Calculated properties

formula & symmetry & system & method & remark & result \\
\hline
a single N adatom on W(100) & - & - & r2SCAN+rVV10 & the slab's magnetism may be an artefact & shortest interatomic distance to W at the equilibrium adsorption site (lowest in energy) 2.17 Å; vertical distance above the outermost atom of the clean surface, at the minimum-energy site 0.56 Å; Bader charge in the ground-state adsorption site -1.52 e; absolute Hirshfeld spin moment of the adatom at its most stable site 0.00 μB \\
monoclinic HfO$_2$ & - & In-Al pair (InHf–AlHf), charge -2, atom: In with 7 O at 2.11 to 2.54 Å, part of the defect & HSE06 ΔSCF on r2SCAN geometries & such values missed their lab check, which had only other elements & In 3d core-level binding energy shift relative to substitutional In on the Hf site in charge state -1 -0.01 eV \\
tetragonal BaTiO3 & P4mm & vanadium (V, which isn't a vacancy) on Ti's site & DD-RSH-CAM & the perfect host is probably unstable at 0 K & nearest-neighbour V–O distance, charge state +1 1.68 Å; magnitude of the V displacement from its lattice site for defect charge +1 0.09 Å; nearest-neighbour V–O distance, charge state 0 1.68 Å; magnitude of the V displacement from its lattice site for defect charge 0 0.02 Å; nearest-neighbour V–O distance, charge state -1 1.93 Å; magnitude of the V displacement from its lattice site for defect charge -1 0.05 Å \\
reaction Al(CH3)2(Cp)* → Al(CH3)(Cp)* + CH3* on Al-terminated Ni2Al3(10-11) & - & - & rev-vdW-DF2 & this method puts whole depositions too far uphill; an adsorbate's ring lies on the surface, and has nearly left its metal & ΔE$_{rxn}$ (species adsorbed separately) -0.13 eV \\
gaseous SiMe2F & - & name: fluorodimethylsilicon & G0W0@ωB97X-D3(BJ)//ωB97X-D3(BJ) & not checked against measurements & ionisation energy of occupied level 13, counted from the highest, degenerate levels grouped 15.7 eV; ionisation energy of occupied level 14, counted from the highest, degenerate levels grouped 17.8 eV; ionisation energy of occupied level 15, counted from the highest, degenerate levels grouped 22.6 eV; ionisation energy of occupied level 16, counted from the highest, degenerate levels grouped 23.2 eV; ionisation energy of occupied level 17, counted from the highest, degenerate levels grouped 36.6 eV \\
zinc-blende SiGe & - & Sb-B pair (SbSi–BSi), an ordered alloy, charge 0, Cs symmetry, local vibrational mode: the 3rd highest of 3 & r2SCAN meta-GGA & - & ¹¹B→¹⁰B isotope shift of the harmonic frequency for the defect's B atom 24.4 1/cm \\
Ge & - & Si-C pair (SiGe–CGe), at the measured lattice, charge 0, C3v symmetry, local vibrational mode: the 2nd highest of 4, 2-fold degenerate & r2SCAN meta-GGA & - & harmonic isotopic shift Δν relative to ¹²C on ¹³C labeling of the defect's C atom -17.3 1/cm; ²⁸Si→³⁰Si isotope shift of the harmonic frequency for the defect's Si atom -0.9 1/cm \\
fluorinated rutile SnO$_2$(110) surface with F coverage of 9.3 nm⁻² & - & reaction Sn(HCOO)4* → Sn vacancy + Sn(HCOO)4(g) at a top Sn atom (originally bonded to 5 O and 1 F), 1.29 nm^2 surface supercell & ωB97M-V//r2SCAN+rVV10 & not checked against measurements; a state may be metastable; sensitive to the slab's thickness & ΔE$_{des}$ of the etch product 3.06 eV \\
gas-phase dissociative ionization e⁻ + Hf(OMe)4(NMe3) → Hf(OMe)4 + NMe3⁺ + 2 e⁻ & - & - & B2GP-PLYP-D3(BJ)//ωB97X-D3(BJ) & not checked against measurements & minimum energy thermochemically required for the reaction at 0 K 8.55 eV \\
one argon atom on suspended defect-free monolayer 1H-WSe$_2$ & - & - & transition-state theory on rev-vdW-DF2 on r2SCAN+rVV10 geometries & not checked against measurements; bonds of the sheet break open; new bonds form within the sheet; assumes that the spin changes freely; rough, by a factor of ten or more; no tunnelling & log10 of the through-sheet barrier-crossing rate (s⁻¹ per pore, from the gas phase at 1 bar, 25 °C) -161.2; log10 of the through-sheet barrier-crossing rate (s⁻¹ per pore, from the gas phase at 1 bar, 400 °C) -68.1 \\
aqueous cleavage of the Si-C bond of SiH-CH2 at a corner of the cage Si4(CH2)6, whose other corners bear H (a cluster model of SiC) by acid hydrolysis with H3O⁺ & - & 3 more waters included explicitly, 1 mol dm⁻³ etchant, proceeds dissociatively & LC-ωPBE-D3(BJ)/SMD//B3LYP-D4 & this method missed its lab check; the change with temperature is unreliable; probably too high, as the hydronium must stay beside the bond & log10 k (Eyring, per bond, k in s⁻¹, 80 °C, 1 M etchant) -15.0; log10 k (Eyring, per bond, k in s⁻¹, 160 °C, 1 M etchant) -11.4 \\
single-layer NbOCl$_2$ with the NbOI$_2$-type structure & - & relaxed from an initially polar configuration at a biaxial strain of -2% & r2SCAN meta-GGA & not checked against measurements & 2D stress σ along the M–O–M chain axis, positive for tension -2.62 N/m; 2D stress component along the axis of the halogen bridges, tensile positive -1.63 N/m \\
ZnO & P6$_3$mc, no. 186 & Na replacing Zn at an edge-type threading dislocation with an a-type Burgers vector, Burgers vector 1/3⟨11-20⟩, line along [0001], glide plane (1-100), core structure: 8 ring, one defect per 10.4 Å of line & dielectric-dependent r2SCAN hybrid on r2SCAN geometries & the same calculation in r2SCAN missed its lab check in Si & segregation energy to the dislocation for charge state -1, sign chosen so that positive means attraction 0.99 eV \\
amorphous Ga$_2$O$_3$ (a-Ga$_2$O$_3$) & - & Ga atom (bonded to 4 O; 2.89 Å from the defect) at interstitial H (charge -1; as H on metal; nearest metals Ga at 1.6 Å, Ga at 2.0 Å, Ga at 2.7 Å, Ga at 2.9 Å and Ga at 2.9 Å) & r2SCAN meta-GGA & not checked against measurements; a learned potential made the glass; usually not the lowest form at this charge; without the cell's charged background, about 0.2 eV higher per unit of positive charge; with the core hole its sign may differ & initial-state gallium 1s core-electron binding energy minus its mean value in the film without defects 0.02 eV; initial-state Ga 1s core-level shift (CLS) from the same atom's binding energy in the pristine structure -0.06 eV \\
CH$_3$CH$_2$OH(ads) → CH$_3$CH$_2$O(ads) + H(ads) on Mo(110) at a C$_6$H$_6$ precoverage of 1.7 nm⁻² & - & cell cross-section 1.75 nm^2 & rev-vdW-DF2 & this method missed its lab check on clean surfaces' barriers; any barrier to entering the layer is left out & transition-state energy relative to the gas-phase reactant -0.63 eV \\
BaZrO$_3$ (perovskite, 8 f.u.) with Er-for-Zr substitution (×2) and O vacancy (×1) & - & lowest-energy ordering among those sampled, stress-free, SG Pmm2, pseudocubic lattice parameters a ≤ b ≤ c, single domain at 0 K under clamped (fixed-strain) conditions & DFT-LDA & not checked against measurements; the cell is polar, so this may be a frozen ferroelectric's response & ε$_r$ along a between E = −1 and +1 MV/cm 42.9; change in a-axis polarization from 0 to 1 MV/cm 3.71 μC cm⁻²; energy storage density (ESD) for a field of 1 MV/cm parallel to a 1.85 J/cm³ \\
SiH$_3$Cl(ads) → SiH$_3$(ads) + Cl(ads) on Si-terminated NbSi$_2$(10$\bar{1}$2), CH$_3$-precovered at 7.8 nm⁻² & - & cell cross-section 1.53 nm^2 & harmonic transition-state theory on r2SCAN+rVV10//rev-vdW-DF2 & the same calculation in rev-vdW-DF2 missed its lab check on clean surfaces' barriers; the surface itself rearranges; the layer rearranges into a higher form than its reference, and a lower one may exist; the barrier may be too high, as the path starts above the reactants' lowest state; may include a further rebuilding of the surface; the barrier may be too low, as DFT didn't follow the whole path & log10 of the forward rate constant in s⁻¹ at 200 °C 2.9; log10 of the forward rate constant in s⁻¹ at 300 °C 4.6; log10 of the forward rate constant in s⁻¹ at 400 °C 5.8; log10 of the reverse reaction rate per site in s⁻¹ at unit coverages and 300 °C 1.7 \\
GaAs & - & O-B pair (OAs–BGa), charge 0, spin 1/2, about C3v symmetry, nucleus: Ga with 4 As at 2.45 to 2.47 Å, 3.61 Å from the atom with the most spin, mean of 3 alike & r2SCAN on HSE06 geometries & this charge is never the stable one & spin-up minus spin-down electron count in the atom's Voronoi cell 0.040 electrons \\
near-interfacial V_O in an amorphous HfO$_2$/Al$_2$O$_3$ bilayer, both layers amorphous & - & d = 1.9 Å from interface 1 into a-HfO$_2$, local coordination 3 × Hf & r2SCAN meta-GGA & one site in one model; shallow levels aren't counted; the defect moves or rebonds away from this site; a lower structure may be missing & q(E$_F$ = E$_{VBM}$), a-HfO$_2$ 2 e; thermodynamically stable charge state for E$_F$ at the a-HfO$_2$ CBM -2 e \\
NH-terminated TiN(111) (1 ML of NH on the sites of the next N layer) & - & F atom (bonded to Ti of the surface; one of 2 alike) of reacted ClF3 (split into ClF2 (on Ti) and F (on Ti)), adsorbed at an areal density of 1.08/nm² & PBEsol ΔSCF on r2SCAN+rVV10 geometries & not checked against measurements; an idealized termination; other products may be lower & ΔE$_B$(F 1s) + Φ(adsorbate-free surface), relative to the average over 3 F bonded to Cl in gaseous ClF$_3$ -6.51 eV \\
polar orthorhombic HfO$_2$ (space group 29) with cation-site Ca at 6.25% and compensating O vacancies on 3.12% of the O sublattice & - & (111) film, ε$_{xx}$ = ε$_{yy}$ = +2%, single SQS cell (Hf$_{30}$Ca$_2$O$_{62}$), lowest unconstrained switching pathway found, 32 f.u. switched & r2SCAN meta-GGA & not checked against measurements; the path passes a structure below both polar states & activation barrier for ferroelectric switching 24.3 meV per formula unit \\
Pca2_1 Hf$_{0.5}$Zr$_{0.5}$O$_2$ (101) slab in vacuum (8 cation layers) & - & polar axis: c, ordering: alternate Hf/Zr planes, surface substitution: O → NH, count on each face: 1 per 37 Å² cell & one-shot HSE06 on r2SCAN+rVV10 orbitals and geometries & not checked against measurements; includes the effect of the field from its faces' net charge; it may have no barrier to the lower form; only metastable & slab excess energy over the bulk crystal and isolated NH$_3$ and H$_2$O at 0 K, divided by the combined area of both faces 2.201 J m⁻²; E$_{form}$ referenced to monoclinic P21/c bulk and free molecular NH$_3$ and H$_2$O at 0 K 698.2 meV per cation \\
amorphous 4:2:3 indium-gallium-zinc oxide & - & O atom (neighbours Ga at 1.82 Å (which has 4 O), In at 2.06 Å (5 O), Zn at 2.11 Å (5 O)), defect-free, melt-quenched sample 6, broadened by 1 eV, energy scale aligned to the experimental peak of ZnO & r2SCAN with half a core hole & such values missed their lab check; a learned potential made the glass & X-ray absorption onset E$_{onset}$ at the O K edge (0.25 Mb criterion) 531.41 eV; center of gravity of the O K-edge absorption from 528 to 548 eV 538.88 eV; energy position of peak 1 of 4 in the O K-edge X-ray absorption near-edge structure 533.8 eV; absorption peak position E$_{peak}$ at the O K edge (peak 2 of 4) 535.4 eV; oxygen K-edge NEXAFS peak position (3rd peak out of 4) 537.6 eV; E$_{peak}$ (O K-edge XAS, peak 4 of 4) 545.4 eV \\
hydroxylated α-cristobalite SiO$_2$(101) (single silanols, 4.9 OH/nm²) & - & S atom (in FeHS; bonded to H and Fe; accepting an H bond from O) of the adsorbed product of the step O-Fe(C5H5)* + H2S → O-Fe(SH)* + CpH (earlier: FeCp2 binds at O-H and loses Cp as CpH), adsorbed at an areal density of 0.61/nm² & r2SCAN+rVV10 & the product may have lower forms & S-H bond distance 1.35 Å; S-Fe bond distance 2.24 Å; H···A hydrogen-bond length (accepted from O) 2.23 Å; height h above the top non-H atom of the adsorbate-free slab 2.0 Å \\
InGaZnO4 & P2/m & Li on Zn's site next to interstitial F, Ga and Zn ordered in rows, charge +1, spin 3/2, about C1 symmetry, nucleus: O with 2 Ga at 1.85 to 2.10 Å, 3.9 Å from the atom with the most spin & HSE06 hybrid DFT & - & p-orbital spin population in the atom's PAW sphere 0.519 electrons \\
non-crystalline GeSe & - & one Ar atom, energetically preferred site in one glass model, centered 2.75 Å from the nearest atom of the unperturbed network, closest approach Ar–Ge at 3.24 Å, guest at rest & r2SCAN+rVV10 & a learned potential made the glass & ω$_{harm}$ of the guest (highest mode, fixed host) 150 1/cm; 2nd highest harmonic frequency of the guest (host atoms fixed) 100 1/cm; rigid-host harmonic frequency ω of guest mode 3 (in descending order of frequency) 90 1/cm \\
hydroxylated α-Al$_2$O$_3$(0001) (15.3 bridging OH nm⁻²) & - & reaction O-H* + InMe2(dmp) → O-InMe(dmp)* + CH4 (first ligand exchange; dmp = 3-dimethylaminopropyl), slab area 1.37 nm² per cell & rev-vdW-DF2//r2SCAN+rVV10 & not checked against measurements & E$_{rxn}$ (non-interacting reactants to non-interacting products) -1.18 eV; ΔE from infinitely separated reactants to infinitely separated products for the best of the sites tested -1.23 eV; energy of reaction with all products still adsorbed, relative to the isolated reactants -1.40 eV; volatile by-product desorption energy 0.22 eV \\
bare rutile GeO2(110) & - & etch step *GeCl2 + HCl(g) → *GeCl2-Cl + H (on 1 O) (HCl splitting its H-Cl bond; once the site has reacted with 2 HCl), 1.07 nm² cell & r2SCAN+rVV10 & sensitive to the slab's thickness; charges from the smooth valence density & total Bader charge of the gas-derived atoms at the transition state 0.05 e \\
entrance-channel complex of the protolysis Ga(CH$_3$)$_3$(g) + (CH$_3$)$_3$CNH$_2$(g) → Ga((CH$_3$)$_3$CNH)(CH$_3$)$_2$(g) + CH$_4$(g) & - & 2S+1 = 1 & ωB97X-D3(BJ) & - & separation of the hydrogen and carbon atoms between which the reaction forms a bond 2.88 Å; Mayer bond order (MBO) of the H–C bond created during the reaction 0.00 \\
SiH$_2$(SiH$_3$)-H + F⁻ + NH$_4$⁺ (aq), Si-H bond cleavage (Si cluster) & - & associative mechanism, 3 additional explicit waters, preformed etchant complex at 1 mol/L & ωB97M-V/C-PCM//B3LYP-D4 & this method missed its lab check & ΔG‡ at 25 °C (maximum rise in G from the reactants or any prior minimum) 90.7 kJ/mol; log10 of the Eyring rate constant per bond (s⁻¹) at 25 °C and 1 M preassociated etchant -3.1 \\
P adatom on the Sc-terminated ScSi(010) surface & - & c shortest, b longest, 1.7 P atoms per nm², ground-state site & BEEF-vdW on rescaled rev-vdW-DF2 geometries & the same calculation in rev-vdW-DF2 missed its lab check on pure metals & reaction energy ΔE of PH$_3$(g) → P(ads) + 3/2 H$_2$(g) (ΔE < 0 exothermic) -1.87 eV \\
diamond(111), with one H on each top C atom & - & etch step (*C)3CH + CF3(g) → (*C)3C• + CHF3(g) (CF3• taking H), 0.88 nm² cell & transition-state theory on RPBE//r2SCAN+rVV10 & r2SCAN+rVV10 missed its lab check on barriers; semilocal DFT tends to lower or remove radicals' barriers & log₁₀ of the barrier-crossing rate (s⁻¹ per free site) from the gas phase at 25 °C and 1 Torr -3.2; log₁₀ of the barrier-crossing rate (s⁻¹ per free site) from the gas phase at 250 °C and 1 Torr -0.9; log₁₀ of the barrier-crossing rate (s⁻¹ per free site) from the gas phase at 600 °C and 1 Torr 0.7 \\